Simulation summary

Ta7PbW8 (space group C2/m), close pair by DFT-PBEsol => density of states N(E) averaged over approximately EF ± 0.4 eV 0.623 states/eV per atom, pair binding energy (negative = bound) -0.260 eV